DFT results

Compound; Case; Theory; Remark; Shortest adsorbate-to-substrate Cu–Al bond distance [Å]; Shortest adsorbate-surface Cu-Cu bond length [Å]; Shortest adsorbate-to-substrate C–Al bond distance [Å]; Cu–P bond length in the adsorbate [Å]; Longest intra-adsorbate C-P bond length [Å]; Length of the longest C-C bond within the adsorbed species [Å]
Cu(P(CH3)3)Cp adsorbed on Al-terminated θ-CuAl2(001) precovered with 2.7 CH3CH(CH2)CH3 per nm²; 1.83 nm² cell; rev-vdW-DF2; the search may have missed a lower arrangement of the layer; 2.47; 2.53; 2.01; 2.30; 1.84; 1.55